{"compound": "BaGe2", "space_group": "P4332", "method": "hybrid DFT (HSE06)", "theoretical least direct gap [eV]": 0.56, "density [g/cm³]": 5.61, "energy above competing phases [meV/atom]": 40, "lab value": "BaGe2 (orthorhombic BaSi2 type, Pnma): density = 5.14 g/cm³; BaGe2 (orthorhombic, Pnma): band gap = 1.0 eV"}
{"compound": "ScGaTe₂Se", "space_group": "Cmc2₁, No. 36", "method": "r2SCAN+rVV10", "energy of formation [eV/atom]": -1.05}
{"compound": "ZrSi2N4", "space_group": "P61", "method": "DFT (r2SCAN)", "net moment [μB/atom]": 0.00}
{"compound": "Lu3Fe2Si2As", "space_group": "Cmcm", "method": "DFT (r2SCAN)", "density [g/cm³]": 8.98, "energy above competing phases [meV/atom]": 83, "cohesive energy [eV/atom]": 5.09, "states at Fermi level [per eV per atom]": 0.31}
{"compound": "Pa₂GeS", "space_group": "P6₃/mmc, No. 194", "method": "DFT (r2SCAN)", "theoretical band gap [eV]": 0.00}
{"compound": "ScW", "space_group": "P4/nmm, No. 129", "method": "DFT (r2SCAN)", "volume [Å³/atom]": 20.2}
{"compound": "Li2BiIO6", "space_group": "R-3", "method": "DFT (r2SCAN)", "volume [Å³/atom]": 12.1}
{"compound": "SrPtSe₂", "space_group": "P2₁/c, No. 14", "method": "DFT (r2SCAN)", "volume [Å³/atom]": 26.0}